First-principles data

With PBEsol, we obtain for SiSn (P6̄m2, #187) (-1.6% isotropic strain within the (0001) plane) an elastic Debye temperature of 309.4 K. With SevenNet-l3i5 (machine-learned potential), we obtain for tantalum molybdenum carbide (TaMoC₂) (P6̄m2, #187) (remark: without LO-TO splitting) a top optical phonon of 641 cm⁻¹.